Q: What does r²SCAN give for an In atom (with a share of the trapped electrons; neighbours O at 2.13, 2.15, 2.27 and 2.35 Å; nearest metal Zn at 2.70 Å; 6.16 Å from the defect) at interstitial H (charge -1; as a hydroxyl; nearest metals Zn at 2.4 Å, In at 2.5 Å, Zn at 2.6 Å, In at 2.6 Å and Zn at 2.8 Å) in a-InZnO (In:Zn = 1:3) (remark: such values missed their lab check, which had only other elements; a learned potential made the glass; metals trap two of the electrons, and in HSE06 such forms are almost never as stable as charge +1; includes a lasting rearrangement of the glass)?
A: The nuclear quadrupole interaction constant C_Q(¹¹⁵In) is 176 MHz and the electric field gradient asymmetry parameter is 0.67.

Task: estimate the r2SCAN+SOC + Boltzmann transport with a constant relaxation time result for Zr<sub>3</sub>Cu<sub>2</sub>Zn in Fd-3m (r²SCAN geometry) (remark: the same calculation in r2SCAN missed its lab check on Hall coefficients for a constant mean free path).
Answer: ordinary Hall effect (OHE) coefficient at 295 K (weak field, negative for electrons) -1.21 ×10⁻¹⁰ m³/C

Q: What does HSE06 on r2SCAN geometries give for an In atom (neighbours O at 2.07, 2.09, 2.10, 2.19, 2.27 and 2.52 Å; nearest metal Zn at 3.03 Å; 4.99 Å from the defect) at an O vacancy (charge +1; the missing O was bonded to 1 In, 1 Ga and 2 Zn; nearest metals Ga at 1.7 Å, Zn at 2.3 Å, In at 2.4 Å, Zn at 2.5 Å and Zn at 3.3 Å) in amorphous indium gallium zinc oxide with an atomic ratio of In:Ga:Zn = 4:1:1 (remark: not checked against measurements; a learned potential made the glass; it may ionize in a larger cell; this method's Ga and In couplings were 30 to 70% too small in two measured radicals; the isotropic part lacks core polarization; this form is never the stable one in HSE06)?
A: The isotropic hyperfine constant A<sub>iso</sub> of ¹¹⁵In is 143 MHz, the weakest principal hyperfine coupling to the indium-115 nucleus is 139 MHz, the intermediate-magnitude principal value of the ¹¹⁵In hyperfine tensor is 139 MHz and the principal hyperfine parameter A<sub>ii</sub> of ¹¹⁵In (largest in magnitude) is 150 MHz.

Task: estimate the transition-state theory on HSE06-D3(BJ)//r2SCAN+rVV10 result for Co(CO)3(NO) adsorbed on a-Si<sub>3</sub>N<sub>4</sub> with 4.3 NH<sub>2</sub>/nm² and 4.3 NH/nm² (at a gas pressure of 10 Pa, in a 1.16 nm² simulation cell) (remark: not checked against measurements; its electronic state is in doubt; one patch of a glass that a learned potential made; the reference surface relaxed to a lower form; the slab has a lower form).
Answer: base-10 logarithm of the equilibrium fractional coverage of the intact adsorbate at 250 °C, without reactions -7.9

Q: What does ωB97X-D3(BJ) give for gaseous Si(allyl)F3⁻ (doublet, anion of: (allyl)trifluorosilane) (remark: the ion is at best metastable)?
A: The Si Hirshfeld charge is 0.40 e, the allyl Hirshfeld charge is -0.56 e, the min. signed Hirshfeld charge on one F atom is -0.31 e, the highest net charge on an individual fluorine atom from Hirshfeld population analysis is -0.27 e, the Hirshfeld N<sub>α</sub> − N<sub>β</sub> for the Si atom is 0.07 and the Hirshfeld spin population on the allyl ligand is 0.90.

Task: estimate the LAK ΔSCF on r2SCAN geometries result for an O atom (neighbours Ga at 1.93 Å (which has 4 O), In at 2.20 Å (5 O), In at 2.26 Å (5 O), In at 2.28 Å (5 O); 2.64 Å from the defect) at an O vacancy holding one H (charge -1; as H on metal; the missing O was bonded to 2 In and 1 Ga; nearest metals Ga at 1.8 Å, In at 2.2 Å, In at 2.5 Å, Ga at 3.2 Å and In at 3.5 Å) in underdense amorphous InGaZnO<sub>4</sub> of density 5.24 g/cm³ (remark: not checked against measurements; a learned potential made the glass; metals trap two of the electrons, and in HSE06 such forms are almost never as stable as charge +1; includes a lasting rearrangement of the glass; without the cell's charged background, about 0.2 eV higher per unit of positive charge).
Answer: O 1s chemical shift in binding energy, referenced to the average of all O sites in the defect-free film 0.48 eV

Q: What does optB88-vdW//rev-vdW-DF2 give for adsorbed RuH<sub>2</sub>(PF<sub>3</sub>)<sub>4</sub> + adsorbed H → adsorbed RuH(PF<sub>3</sub>)<sub>4</sub> + adsorbed H<sub>2</sub> on Al-terminated RuAl(100) (remark: the same calculation in rev-vdW-DF2 missed its lab check)?
A: The activation barrier with respect to the separately adsorbed reactants is 0.08 eV.

Task: estimate the r2SCAN+rVV10//rev-vdW-DF2 result for the reaction CH3N(CH3)CH2CN(CH2)CH3* → CH3N(CH2)CCH2* + N(CH3)2* on Si-terminated NiSi2(111) (remark: the same calculation in rev-vdW-DF2 missed its lab check).
Answer: activation barrier relative to the adsorbed reactant 0.67 eV

Task: estimate the r2SCAN + Boltzmann transport with a constant mean free path result for BaNi<sub>2</sub>P<sub>2</sub> in I4/mmm (r²SCAN geometry) (remark: this method missed its lab check; a component's sign depends on the scattering that is assumed; the bands' parts of the mean Hall coefficient nearly cancel, so unequal scattering could change even its sign; so anisotropic that a polycrystal's value can lie far from the mean).
Answer: ordinary R<sub>H</sub> (B ∥ a, B → 0, 295 K) -1.08 ×10⁻¹⁰ m³/C, 295 K low-field ordinary Hall coefficient (B along c, electrons negative, holes positive) 0.419 ×10⁻¹⁰ m³/C and directional mean of the ordinary Hall coefficient for ω<sub>cτ</sub> ≪ 1 at 295 K (R<sub>H</sub> < 0 for electrons) -0.580 ×10⁻¹⁰ m³/C

Task: estimate the r²SCAN result for a pair made of substitutional Si on the Hf site and N at an interstitial site in monoclinic HfO<sub>2</sub> (charge +1, C1 symmetry, local vibrational mode: the highest of 4).
Answer: fractional contribution of the defect's nitrogen atom to the kinetic energy of the mode 0.54, fractional contribution to the kinetic energy of the mode from one oxygen atom located 1.42 Å from the defect nitrogen 0.31, fractional contribution of the defect's silicon atom to the kinetic energy of the mode 0.06 and fractional contribution to the kinetic energy of the mode from one oxygen atom located 1.49 Å from the defect nitrogen 0.06

Q: What does r2SCAN+rVV10 give for the etch step *TiF + HCl(g) → *TiF-Cl + H (on 1 F) (HCl splitting its H-Cl bond) on fluorinated rutile TiO2(110), with 5.2 terminal F and 5.2 bridging F per nm² (1.15 nm² cell) (remark: sensitive to the slab's thickness; the path only exchanges a proton, and ends with the molecule whole; the surface is metastable, as it has a lower form)?
A: The Ti-Cl separation at the saddle point (bond formed in the reaction) is 2.65 angstrom, the Cl-H separation at the saddle point (bond broken in the reaction) is 1.50 angstrom and the ω<sub>imag</sub> at the TS, lower bound on its absolute value is 238 1/cm.

Q: What does r2SCAN+rVV10 give for the reaction Ru(chd)(CO)3 → C9H7O3Ru* + H* (by C-H scission; Ru(chd)(CO)3 = tricarbonyl(1,3-cyclohexadiene)ruthenium) at a full inhibitor layer of butanal (bound by butanal → C4H7O* + ½ H2; 3.8 per nm²) on bare Ru(0001) (1.57 nm² cell) (remark: the inhibitors move aside, over an unknown barrier)?
A: The Bader net atomic charge of the reacting Ru at the saddle point is 0.08 e, the Bader net atomic charge of the reacting C at the saddle point is -0.10 e and the Bader net atomic charge of the reacting H at the saddle point is -0.12 e.

Q: What does ωB97X-D3(BJ) give for the gas-phase insertion Pt(CH3)2(cod) + SiH2 → Pt(SiH2CH3)(CH3)(cod) (cod: 1,5-cyclooctadiene)?
A: The distance between the Pt and C atoms of the reacting bond in the first reactant is 2.06 angstrom, the Mayer bond index for the Pt-C bond that reacts in the first reactant is 0.93 and the Hirshfeld partial charge on the Pt atom of the first reactant is 0.36 e.

Task: estimate the PBEsol on r2SCAN geometries result for the antiphase boundary on (110) in BAs in F-43m (after sliding sideways from the ideal structure, under 2% compressive biaxial strain in the plane) (remark: not checked against measurements).
Answer: planar fault energy 317 mJ/m²

Q: What does RPBE-D3//r2SCAN+rVV10 give for benzotriazole adsorbed on hydroxylated monoclinic ZrO2(-111), with 4.5 bridging OH per nm² (adsorbed as the whole molecule, 0.75 per square nanometre) (remark: not checked against measurements; at best metastable, as a reacted form is lower in r2SCAN+rVV10; a bond of the surface opens)?
A: The adsorption energy, defined as E(adsorbate/surface) − E(surface) − E(free adsorbate) is -1.31 eV.

Task: estimate the rev-vdW-DF2 with HSE06 band edges result for substitutional Ge on the B site in zinc-blende BN (μ<sub>i</sub> = μ<sub>i</sub>(pure element) for every species) (remark: not converged with the cell's size; not checked against measurements).
Answer: formation energy ΔE<sub>f</sub> with the Fermi level at the center of the bandgap 6.51 eV and thermodynamically stable charge state at E<sub>F</sub> = E<sub>VBM</sub> + E<sub>g</sub>/2 1 e

Q: What does PBEsol ΔSCF on r2SCAN+rVV10 geometries give for a Ru atom (bonded to 8 C, and to Mo of the surface) of intact adsorbed RuCpEt(CO)2 on bare Mo(110) surface (surface coverage 0.89 nm⁻²) (remark: not checked against measurements; less sure for a transition metal in a compound)?
A: The core-level Ru 3d5/2 binding-energy shift (relative to Ru bonded to 8 C in gaseous RuCpEt(CO)2, after adding the adsorbate-free surface's work function) is -1.85 eV.

Task: estimate the HSE06 on r2SCAN geometries result for an O atom (bonded to 1 In and 2 Ga; 2.93 Å from the defect) at interstitial H (charge +1; as a hydroxyl; nearest metals Ga at 2.4 Å, Zn at 2.5 Å, Ga at 2.9 Å, In at 3.0 Å and In at 3.0 Å) in amorphous indium gallium zinc oxide with an atomic ratio of In:Ga:Zn = 1:3:2 (remark: such values missed their lab check; a learned potential made the glass).
Answer: C_Q(¹⁷O) 5.67 MHz

Task: estimate the HSE06 on r2SCAN+rVV10 geometries result for polar orthorhombic (Pca21) ZrO<sub>2</sub> with Ba on 3.12% of the cation sites and compensating vacancies on 1.56% of the O sites (unstressed, one Zr<sub>31</sub>BaO<sub>63</sub> SQS, uniform polarization inversion, SA-type oxygen displacement across the cation planes, Pbcm structure on the path) (remark: not checked against measurements).
Answer: energy barrier to polarisation reversal, ΔE<sub>b</sub> 156.0 meV per formula unit

Q: What does rev-vdW-DF2 give for a van der Waals stack of two identically oriented H-MoTe<sub>2</sub> monolayers arranged as AbA BcB (-2% in-plane biaxial strain, sites labeled bottom to top, uppercase for anions and lowercase for cations) (remark: not checked against measurements)?
A: The valence-band maximum (VBM) vs. vacuum above the slab is -5.007 eV and the CB edge position vs. top vacuum level is -4.077 eV.

Q: What does ωB97X-D3(BJ) give for gaseous Ga(NH2)2⁺ (singlet, cation of: diamidogallium)?
A: The centre-to-ligand Ga–N distance is 1.737 angstrom and the angle between two Ga–N bonds is 180 degrees.

Task: estimate the RPBE on rescaled PBEsol geometries result for Co (01-18) in P6<sub>3</sub>/mmc (miscut from (0001), without reconstruction) (remark: not checked against measurements).
Answer: surface energy γ 2.09 J/m2
Measurements on Co (Fm-3m) find a mean surface energy of 2.282 J/m² (high temperature, near melting point).

Task: estimate the r²SCAN result for an O atom (bonded to 1 Ga and 3 Zn; 3.68 Å from the defect) at an O vacancy holding two H (charge +2; as one H on metal and a hydroxyl; the missing O was bonded to 1 Ga and 2 Zn; nearest metals Ga at 1.8 Å, Zn at 1.9 Å, Zn at 2.9 Å, Ga at 3.3 Å and Zn at 3.4 Å) in amorphous indium gallium zinc oxide with an atomic ratio of In:Ga:Zn = 1:1:4 (remark: not checked against measurements; a learned potential made the glass; without the cell's charged background, about 0.2 eV higher per unit of positive charge; with the core hole its sign may differ).
Answer: initial-state O 1s binding energy relative to the average for oxygen in the defect-free film 0.48 eV and ΔE<sub>B</sub>(O 1s, initial state) with respect to the same site in the defect-free cell 0.06 eV

Task: estimate the HISS result for Sn substituting for Ga together with added F near the amorphous SiO<sub>2</sub>/amorphous InGaZnO<sub>4</sub> interface (structural model 2) (2.5 angstroms inside the InGaZnO<sub>4</sub> (amorphous) from interface 1) (remark: one site in one model; one charge is only metastable; the glass itself may hold the carrier; includes a wider rearrangement of the stack; its depth differs with its charge; the same calculation in HSE06 missed its lab check).
Answer: defect level (+2/+1) above E<sub>V</sub> of a-InGaZnO<sub>4</sub> 3.60 eV